Calculated properties

clean (010)-oriented NiSi surface (Pnma convention, b shorter than a and c), surface Si atom (bonded to 4 Ni and Si, and to C of the adsorbate; level with the adsorbate-free surface's top heavy atom) beside intact adsorbed CoCp2, θ = 0.89 nm⁻²
functional: r²SCAN+rVV10
remark: the thin slab distorts; the surface is metastable, as it has a lower form; partly dissociated, with a bond stretched by over 18%; a bond of the surface opens
distance from Si to its nearest bonded Ni neighbour: 2.29 angstrom
longest Si–Ni bond length: 2.36 angstrom
Si-Si bond distance: 2.52 angstrom
surface–adsorbate Si–C bond length: 1.99 angstrom